crystal; system; functional; remark; result
aqueous ligand exchange [Fe(H2O)6]³⁺ + C4H5NO4²⁻ → [Fe(C4H5NO4)(H2O)3]⁺ + 3 H2O; ligand, in any protonation state: L-aspartate; ωB97M-V/SMD//B3LYP-D4 with 12 explicit outer waters; "this method missed its lab check; the method's mean absolute error on like measurements is 1.8 log units"; "log10 K_assoc at T = 25 °C 14.6; standard free energy of reaction (ΔG°_r, 25 °C) -83.3 kJ mol⁻¹"
the aqueous equilibrium [Ru(H2O)6]³⁺ + C2H2O2S²⁻ ⇌ [Ru(C2H2O2S)(H2O)4]⁺ + 2 H2O; ligand, in any protonation state: thioglycolate; r²SCAN-D4/SMD//B3LYP-D4 with 12 explicit outer waters; "the same calculation in ωB97M-V/SMD missed its lab check; the method's mean absolute error on like measurements is 1.9 log units"; log10 K_assoc at T = 25 °C 26.9
reaction [Cu(C3H2O4)(H2O)3] + C3H2O4²⁻ ⇌ [Cu(C3H2O4)2(H2O)]²⁻ + 2 H2O in aqueous solution; ligand, in any protonation state: malonate; PBE0-D3(BJ)/SMD//B3LYP-D4 with 12 explicit outer waters; "the same calculation in ωB97M-V/SMD missed its lab check; the method's mean absolute error on like measurements is 2.2 log units"; log10 K_assoc at T = 25 °C 1.6
aqueous reaction of [Cu(H2O)4]⁺ with C3H4N2 to form [Cu(C3H4N2)(H2O)2]⁺ and 2 H2O; ligand, in any protonation state: imidazole; ωB97M-V/C-PCM//B3LYP-D4 with no outer waters; the same calculation in ωB97M-V/SMD missed its lab check; log10 K_assoc at T = 25 °C 6.9
the aqueous equilibrium [ScF(H2O)5]²⁺ + F⁻ ⇌ [ScF2(H2O)4]⁺ + H2O; -; LC-ωPBE-D3(BJ)/SMD//B3LYP-D4 with no outer waters; "the same calculation in ωB97M-V/SMD missed its lab check; the method's mean absolute error on like measurements is 8.8 log units"; log10 K_assoc at T = 25 °C 20.8
aqueous ligand exchange [Sc(H2O)7]³⁺ + C2O4²⁻ → [Sc(C2O4)(H2O)5]⁺ + 2 H2O; ligand, in any protonation state: oxalate; ωB97M-V/SMD//B3LYP-D4 with 12 explicit outer waters; "this method missed its lab check; the method's mean absolute error on like measurements is 1.8 log units"; "log10 K_assoc at T = 25 °C 12.2; standard free energy of reaction (ΔG°_r, 25 °C) -69.9 kJ mol⁻¹"
formation of [Bi(NH3)(H2O)7]³⁺ from [Bi(H2O)8]³⁺ and NH3 in water with loss of H2O; -; PBE0-D3(BJ)/SMD//B3LYP-D4 with no outer waters; "the same calculation in ωB97M-V/SMD missed its lab check; the method's mean absolute error on like measurements is 8.8 log units"; log10 K_assoc at T = 25 °C 5.5
reaction [Mn(H2O)6]²⁺ + C3H3N2⁻ ⇌ [Mn(C3H4N2)(OH)(H2O)4]⁺ + H2O in aqueous solution; ligand, in any protonation state: pyrazole; ωB97M-V/C-PCM//B3LYP-D4 with no outer waters; the same calculation in ωB97M-V/SMD missed its lab check; log10 K_assoc at T = 25 °C 13.9
[Al(H2O)6]³⁺(aq) + SO3²⁻(aq) ⇌ [Al(HSO3)(OH)(H2O)4]⁺(aq) + H2O; ligand, in any protonation state: sulfite; ωB97M-V/SMD//B3LYP-D4 with no outer waters; "this method missed its lab check; the method's mean absolute error on like measurements is 8.1 log units"; "log10 K_assoc at T = 25 °C 25.6; standard free energy of reaction (ΔG°_r, 25 °C) -146.4 kJ mol⁻¹"
formation of [In(C6H5N3)(H2O)5]³⁺ from [In(H2O)6]³⁺ and C6H5N3 in water with loss of H2O; ligand, in any protonation state: benzotriazole; PBE0-D3(BJ)/SMD//B3LYP-D4 with no outer waters; "the same calculation in ωB97M-V/SMD missed its lab check; the method's mean absolute error on like measurements is 8.8 log units"; log10 K_assoc at T = 25 °C 1.2
the aqueous equilibrium [Pt(H2O)4]²⁺ + CH2N5⁻ ⇌ [Pt(CH3N5)(OH)(H2O)2]⁺ + H2O; ligand, in any protonation state: 5-aminotetrazolate; ωB97M-V/SMD//B3LYP-D4 with no outer waters; "this method missed its lab check; the method's mean absolute error on like measurements is 8.1 log units"; "log10 K_assoc at T = 25 °C 21.4; standard free energy of reaction (ΔG°_r, 25 °C) -121.9 kJ mol⁻¹"
complexation equilibrium [Hg(H2O)6]²⁺ + C6H4N3⁻ ⇌ [Hg(C6H5N3)(OH)(H2O)2]⁺ + 3 H2O in water; ligand, in any protonation state: benzotriazole; LC-ωPBE-D3(BJ)/SMD//B3LYP-D4 with no outer waters; "the same calculation in ωB97M-V/SMD missed its lab check; the method's mean absolute error on like measurements is 8.8 log units"; log10 K_assoc at T = 25 °C 21.6
aqueous equilibrium [Ga(H2O)6]³⁺ + C10H12N2O8⁴⁻ ⇌ [Ga(C10H12N2O8)]⁻ + 6 H2O; ligand, in any protonation state: ethylenediaminetetraacetate; ωB97M-V/SMD//B3LYP-D4 with no outer waters; "this method missed its lab check; the method's mean absolute error on like measurements is 8.1 log units"; "log10 K_assoc at T = 25 °C 71.0; standard free energy of reaction (ΔG°_r, 25 °C) -405.4 kJ mol⁻¹"
aqueous ligand substitution [Ga(H2O)6]³⁺ + C2H6O2 → [Ga(C2H6O2)(H2O)4]³⁺ + 2 H2O; ligand, in any protonation state: ethylene glycol; PBE0-D3(BJ)/SMD//B3LYP-D4 with no outer waters; "the same calculation in ωB97M-V/SMD missed its lab check; the method's mean absolute error on like measurements is 8.8 log units"; log10 K_assoc at T = 25 °C -0.7
the aqueous equilibrium [Zn(C2H3N3)(H2O)5]²⁺ + C2H3N3 ⇌ [Zn(C2H3N3)2(H2O)4]²⁺ + H2O; ligand, in any protonation state: 1,2,4-triazole; PBE0-D3(BJ)/SMD//B3LYP-D4 with no outer waters; "the same calculation in ωB97M-V/SMD missed its lab check; the method's mean absolute error on like measurements is 8.8 log units"; log10 K_assoc at T = 25 °C -0.8
reaction of [Ce(HO2)2(H2O)5]⁺ with HO2⁻ in water yielding dissolved [Ce(HO2)3(H2O)3] plus 2 H2O; ligand, in any protonation state: peroxide; PBE0-D3(BJ)/SMD//B3LYP-D4 with 12 explicit outer waters; "the same calculation in ωB97M-V/SMD missed its lab check; the method's mean absolute error on like measurements is 2.2 log units"; log10 K_assoc at T = 25 °C 5.4
aqueous equilibrium [In(H2O)6]³⁺ + P2O7⁴⁻ ⇌ [In(HP2O7)(OH)(H2O)3]⁻ + 2 H2O; ligand, in any protonation state: pyrophosphate; PBE0-D3(BJ)/SMD//B3LYP-D4 with no outer waters; "the same calculation in ωB97M-V/SMD missed its lab check; the method's mean absolute error on like measurements is 8.8 log units"; log10 K_assoc at T = 25 °C 43.4
formation of [Cu(C3H3NS)(H2O)3]⁺ from [Cu(H2O)4]⁺ and C3H3NS in aqueous solution with release of H2O; ligand, in any protonation state: thiazole; ωB97M-V/SMD//B3LYP-D4 with no outer waters; "this method missed its lab check; the method's mean absolute error on like measurements is 8.1 log units"; "log10 K_assoc at T = 25 °C 2.8; standard free energy of reaction (ΔG°_r, 25 °C) -15.8 kJ mol⁻¹"
reaction [Pb(H2O)6]²⁺ + NH3 ⇌ [Pb(NH3)(H2O)5]²⁺ + H2O in aqueous solution; -; ωB97M-V/C-PCM//B3LYP-D4 with no outer waters; the same calculation in ωB97M-V/SMD missed its lab check; log10 K_assoc at T = 25 °C 6.2
the aqueous equilibrium [Ni(H2O)6]²⁺ + SO4²⁻ ⇌ [Ni(SO4)(H2O)5] + H2O; ligand, in any protonation state: sulfate; ωB97M-V/SMD//B3LYP-D4 with 12 explicit outer waters; "this method missed its lab check; the method's mean absolute error on like measurements is 1.8 log units"; "log10 K_assoc at T = 25 °C 4.5; standard free energy of reaction (ΔG°_r, 25 °C) -25.6 kJ mol⁻¹"
aqueous equilibrium [Co(H2O)6]²⁺ + C10H12N2O8⁴⁻ ⇌ [Co(C10H12N2O8)(H2O)]²⁻ + 5 H2O; ligand, in any protonation state: ethylenediaminetetraacetate; ωB97M-V/SMD//B3LYP-D4 with 12 explicit outer waters; "this method missed its lab check; the method's mean absolute error on like measurements is 1.8 log units"; "log10 K_assoc at T = 25 °C 33.8; standard free energy of reaction (ΔG°_r, 25 °C) -193.1 kJ mol⁻¹"
[IrCl2(H2O)4]+ + Cl- = [IrCl3(H2O)3] + H2O (aqueous); -; ωB97M-V/SMD//B3LYP-D4 with 12 explicit outer waters plus a DLPNO-CCSD(T) correction found without them; "the same calculation in ωB97M-V/SMD missed its lab check; the method's mean absolute error on like measurements is 2.3 log units"; log10 K_assoc at T = 25 °C 4.7
reaction [Co(H2O)6]²⁺ + C3H2O4²⁻ ⇌ [Co(C3H2O4)(H2O)4] + 2 H2O in aqueous solution; ligand, in any protonation state: malonate; LC-ωPBE-D3(BJ)/SMD//B3LYP-D4 with no outer waters; "the same calculation in ωB97M-V/SMD missed its lab check; the method's mean absolute error on like measurements is 8.8 log units"; log10 K_assoc at T = 25 °C 13.2
formation of [Au(NH3)2]⁺ from [Au(NH3)(H2O)]⁺ and NH3 in aqueous solution with release of H2O; -; ωB97M-V/SMD//B3LYP-D4 with no outer waters; "this method missed its lab check; the method's mean absolute error on like measurements is 8.1 log units"; "log10 K_assoc at T = 25 °C 12.4; standard free energy of reaction (ΔG°_r, 25 °C) -70.5 kJ mol⁻¹"
reaction of [Cu(H2O)4]⁺ with C3H6NO3⁻ in water yielding dissolved [Cu(C3H6NO3)(H2O)2] plus 2 H2O; ligand, in any protonation state: L-serinate; DLPNO-CCSD(T)/CBS//B3LYP-D4 plus ωB97M-V/SMD solvation with no outer waters; "the same calculation in ωB97M-V/SMD missed its lab check; the method's mean absolute error on like measurements is 9.5 log units; a structure keeps a stray imaginary mode"; log10 K_assoc at T = 25 °C 11.1
anation of [SnCl5(H2O)]⁻ by Cl⁻ to [SnCl6]²⁻ in aqueous media (leaving group H2O); -; r²SCAN-D4/SMD//B3LYP-D4 with 12 explicit outer waters; "the same calculation in ωB97M-V/SMD missed its lab check; the method's mean absolute error on like measurements is 1.9 log units"; log10 K_assoc at T = 25 °C -4.4
the aqueous equilibrium [Zn(H2O)6]²⁺ + HO2⁻ ⇌ [Zn(HO2)(H2O)5]⁺ + H2O; ligand, in any protonation state: peroxide; ωB97M-V/SMD//B3LYP-D4 with 12 explicit outer waters; "this method missed its lab check; the method's mean absolute error on like measurements is 1.8 log units"; "log10 K_assoc at T = 25 °C 4.2; standard free energy of reaction (ΔG°_r, 25 °C) -24.1 kJ mol⁻¹"
aqueous equilibrium [Ce(H2O)8]³⁺ + C3H2O4²⁻ ⇌ [Ce(C3H2O4)(H2O)8]⁺; ligand, in any protonation state: malonate; ωB97M-V/SMD//B3LYP-D4 with no outer waters; "this method missed its lab check; the method's mean absolute error on like measurements is 8.1 log units"; "log10 K_assoc at T = 25 °C 11.1; standard free energy of reaction (ΔG°_r, 25 °C) -63.3 kJ mol⁻¹"
reaction [Ni(H2O)6]²⁺ + C5H5N ⇌ [Ni(C5H5N)(H2O)5]²⁺ + H2O in aqueous solution; ligand, in any protonation state: pyridine; r²SCAN-D4/SMD//B3LYP-D4 with 12 explicit outer waters; "the same calculation in ωB97M-V/SMD missed its lab check; the method's mean absolute error on like measurements is 1.9 log units"; log10 K_assoc at T = 25 °C 6.8
aqueous ligand substitution [In(C2H7NO)(H2O)4]³⁺ + C2H7NO → [In(C2H7NO)2(H2O)2]³⁺ + 2 H2O; ligand, in any protonation state: ethanolamine; PBE0-D3(BJ)/SMD//B3LYP-D4 with 12 explicit outer waters; "the same calculation in ωB97M-V/SMD missed its lab check; the method's mean absolute error on like measurements is 2.2 log units; a structure keeps a stray imaginary mode"; log10 K_assoc at T = 25 °C 3.9
the aqueous equilibrium [Mo(H2O)6]³⁺ + NO3⁻ ⇌ [Mo(NO3)(H2O)5]²⁺ + H2O; ligand, in any protonation state: nitrate; PBE0-D3(BJ)/SMD//B3LYP-D4 with 12 explicit outer waters; "the same calculation in ωB97M-V/SMD missed its lab check; the method's mean absolute error on like measurements is 2.2 log units"; log10 K_assoc at T = 25 °C 3.1
anation of [CrF4(H2O)2]⁻ by F⁻ to [CrF5(H2O)]²⁻ in aqueous media (leaving group H2O); -; PBE0-D3(BJ)/SMD//B3LYP-D4 with 12 explicit outer waters; "the same calculation in ωB97M-V/SMD missed its lab check; the method's mean absolute error on like measurements is 2.2 log units"; log10 K_assoc at T = 25 °C -2.3